Computed values

r2SCAN run on InGa3O6 (Cm, #8) finished: energy offset between the first and second valence bands = 0.22 eV